First-principles data

Ti$_{2}$OsPt$_{3}$Zn$_{2}$ (#160) was studied in r2SCAN, where its magnetization M equals 0.00 μ_B/atom. CuMn$_{2}$F$_{6}$ (#12) was studied in r²SCAN+U, where its magnetization M equals 1.00 μ_B/atom. LiCaP (#62) was studied in PBE, where its magnetization M equals 0.00 μ_B/atom. LiTiCl$_{3}$ (#70) was studied in r²SCAN+U+rVV10, where its magnetization M equals 0.00 μ_B/atom. RbFeTe$_{2}$ (#140) was studied in PBE, where its magnetization M equals 0.00 μ_B/atom. Within r²SCAN+U, Ca$_{4}$Fe$_{2}$O$_{7}$ (#12) is found to have a magnetization M of 0.00 μ_B/atom. magnesium metaborate (#2) was studied in r²SCAN+rVV10, where its magnetization M equals 0.00 μ_B/atom. LaHBr$_{2}$ (#194) was studied in HSE06+D3, where its magnetization M equals 0.00 μ_B/atom.